First-principles data

CaCu5-type ThCo₅
functional: r²SCAN+SOC
orbital moments (spins along c, Th): -0.046 μB
orbital moments (spins along a, Th): -0.032 μB